Simulation summary

[GGA-PBEsol] Lu2Al2GeSi (No. 44): cell volume per atom = 19.2 Å^3/atom